Boltzmann equation in the hybrid HSE06 predicts that wurtzite-derived Mg2SbN3 has an off-diagonal share of the phonon thermal conductivity at 300 K calculated with HSE06 of 0.38 %, a ratio of maximum to minimum directional lattice thermal conductivity at 300 K from the Boltzmann transport equation with HSE06 of 1.27, a lowest directional lattice thermal conductivity at 300 K from the Boltzmann transport equation with HSE06 of 38.11 W/mK, an average frequency-normalised phonon broadening at 300 K at the HSE06 level of 0.5 % and an orientationally averaged κph at T = 300 K from the BTE with HSE06 force constants of 41.75 W/mK.
Boltzmann equation in the hybrid HSE06 gives scheelite SrWO4 [I41/a] an off-diagonal share of the phonon thermal conductivity at 300 K calculated with HSE06 of 9.68 %, a ratio of maximum to minimum directional lattice thermal conductivity at 300 K from the Boltzmann transport equation with HSE06 of 1.03, a lowest directional lattice thermal conductivity at 300 K from the Boltzmann transport equation with HSE06 of 2.51 W/mK, an average frequency-normalised phonon broadening at 300 K at the HSE06 level of 2.4 % and an orientationally averaged κph at T = 300 K from the BTE with HSE06 force constants of 2.57 W/mK. When SrWO4 (I41/a) is measured, the thermal conductivity is 3 W/(m K) (single crystal, 298 K).
Boltzmann equation in the hybrid HSE06 predicts that BiSb3O9 [#11] has an off-diagonal share of the phonon thermal conductivity at 300 K calculated with HSE06 of 7.60 %, a ratio of maximum to minimum directional lattice thermal conductivity at 300 K from the Boltzmann transport equation with HSE06 of 1.50, a lowest directional lattice thermal conductivity at 300 K from the Boltzmann transport equation with HSE06 of 4.80 W/mK, an average frequency-normalised phonon broadening at 300 K at the HSE06 level of 1.6 % and an orientationally averaged κph at T = 300 K from the BTE with HSE06 force constants of 5.69 W/mK.
Boltzmann equation in the hybrid HSE06 predicts that Cu2HgGeTe3S [#8] has an off-diagonal share of the phonon thermal conductivity at 300 K calculated with HSE06 of 5.26 % and an average frequency-normalised phonon broadening at 300 K at the HSE06 level of 3.1 %.
Boltzmann equation in the hybrid HSE06 gives LaAgTe2 [P3m1] an off-diagonal share of the phonon thermal conductivity at 300 K calculated with HSE06 of 6.18 %, a ratio of maximum to minimum directional lattice thermal conductivity at 300 K from the Boltzmann transport equation with HSE06 of 1.77, a lowest directional lattice thermal conductivity at 300 K from the Boltzmann transport equation with HSE06 of 0.89 W/mK, an average frequency-normalised phonon broadening at 300 K at the HSE06 level of 4.4 % and an orientationally averaged κph at T = 300 K from the BTE with HSE06 force constants of 1.35 W/mK.